Computed values

According to HSE12, Zr3NbIn2C2 (space group P3m1) has a D(E) averaged from about 0.2 eV below to about 0.2 eV above EF of 0.255 states/eV per atom.